Simulation summary

Q: What does r²SCAN+rVV10 with HSE06 band edges give for a S vacancy defect in HgAg2GeTeS3 [#8] (4b position, fractional coordinates 0.35, 0.28, 0.23) (remark: further charges may be stable)?
A: The zero-phonon line for hole capture in charge state +1 is 0.51 eV, the lattice relaxation energy for hole capture by the +1 charge state is 0.24 eV, the average vibrational quantum for hole capture by a center of charge +1 is 16 meV, the lower bound to the Huang-Rhys S factor for hole capture at a centre in charge state +1 is 15.1 and the ΔEb (classical, nonradiative hole capture, q = +1) is 0.07 eV.

Q: What does HSE06 hybrid DFT give for a random substitutional alloy of CaCu3Mn3TiO12 [#204]?
A: The calculated E_gap is 1.45 eV.

Q: What does HSE06 hybrid DFT give for half-Heusler AlLiSi (100) (terminated by a half layer of Si over LiAl, from the bulk band edges)?
A: The ionization potential (IP) is 4.93 eV.

Q: What does r2SCAN meta-GGA give for GaCo3 (111) [#225] (terminated by a half layer of Ga over Co)?
A: The specific surface energy is 2.23 J/m².

Task: estimate the HSE06 hybrid DFT result for a Hg vacancy defect in Cd2HgS3 [#36] (remark: further charges may be stable).
Answer: (+2/+4) thermodynamic transition level above the valence band edge 0.15 eV, (+2/+4) thermodynamic transition level below the conduction band edge 1.46 eV, (0/+2) thermodynamic transition level above the valence band edge 0.71 eV, (0/+2) thermodynamic transition level below the conduction band edge 0.90 eV, (-2/0) thermodynamic transition level above the valence band edge 0.84 eV and (-2/0) thermodynamic transition level below the conduction band edge 0.78 eV

Task: estimate the HSE06 hybrid DFT result for Li incorporated on the Cd sublattice in BeCdSe2 [#33] (remark: further charges may be stable).
Answer: (-1/0) thermodynamic transition level above the valence band edge 0.10 eV and (-1/0) thermodynamic transition level below the conduction band edge 2.72 eV

Task: estimate the r2SCAN meta-GGA result for a dilute B solute on Si's site in Nb5Si3 [P63/mcm] (remark: with a chemical potential of -1.37 eV for the replaced atom).
Answer: E_sol relative to the pure solute element -0.31 eV

Q: What does r²SCAN+rVV10 give for W in dilute solid solution in Tb4Sb3 [#220] (remark: it replaces Sb)?
A: The enthalpy of solution at saturation is 2.04 eV and the volume change of the host lattice is -0.3 Å³ per solute atom.